According to r2SCAN+rVV10, monoclinic C6H9N3O5S (Cc, monoclinic) has a hydrostatic pressure coefficient of the energy gap of -56.8 meV/GPa, a calculated band gap volume deformation potential of 1.16 eV, a calculated slope of the minimum direct gap vs. ln(V/V0) of 1.11 eV and a K of 20.4 GPa.